DFT results

NiSi (nickel silicide) in Pnma, randomly placed Si vacancies, 12.0 defects per 100 lattice sites, i.e. 24% of the Si sublattice / r2SCAN on PBEsol geometries (remark: the lattice partly rebuilt itself on relaxing; a cell changed shape, which a film might not allow) / approximate relative contribution of nickel to the PDOS at E_F: 88 % / approximate relative contribution of silicon to the PDOS at E_F: 12 %
AuAl in P21/m, randomly placed Al vacancies, 6.0 per 100 lattice sites, or 12% of the Al sites / r2SCAN on PBEsol geometries (remark: the perfect host distorts too; a cell changed shape, which a film might not allow) / approximate relative contribution of aluminum to the PDOS at E_F: 23 % / approximate relative contribution of gold to the PDOS at E_F: 77 %
Rh in Fm-3m, randomly placed interstitial O atoms, 2.9 per 100 lattice sites / r2SCAN on PBEsol geometries / approximate relative contribution of rhodium to the PDOS at E_F: 100 % / approximate relative contribution of oxygen to the PDOS at E_F: 0.0 %
W in Im-3m, randomly placed interstitial N atoms, 12.0 per 100 lattice sites / r2SCAN on PBEsol geometries / approximate relative contribution of tungsten to the PDOS at E_F: 98 % / approximate relative contribution of nitrogen to the PDOS at E_F: 2 %
Ta in Im-3m, randomly placed interstitial O atoms, 6.0 per 100 lattice sites / r2SCAN on PBEsol geometries / approximate relative contribution of tantalum to the PDOS at E_F: 100 % / approximate relative contribution of oxygen to the PDOS at E_F: 0.0 %
TiC (titanium carbide) in Fm3̄m, randomly placed Si atoms on Ti sites, 2.9 defects per 100 lattice sites, i.e. 6% of the Ti sublattice / r2SCAN on PBEsol geometries / approximate relative contribution of titanium to the PDOS at E_F: 65 % / approximate relative contribution of carbon to the PDOS at E_F: 35 % / approximate relative contribution of silicon to the PDOS at E_F: 1 %
amorphous solid Ti₅₄B₃₆N₁₀, structure obtained by quenching the liquid / r2SCAN on PBEsol geometries (remark: some light atoms bonded to each other; a learned potential made the glass) / rough relative contribution of titanium to the PDOS at the Fermi level: 93 % / rough relative contribution of boron to the PDOS at the Fermi level: 6 % / rough relative contribution of nitrogen to the PDOS at the Fermi level: 1 %
IrAl intermetallic in Pm3̄m, randomly placed Ir vacancies, 6.1 defects per 100 lattice sites, i.e. 12% of the Ir sublattice / r2SCAN on PBEsol geometries / approximate relative contribution of iridium to the PDOS at E_F: 92 % / approximate relative contribution of aluminum to the PDOS at E_F: 8 %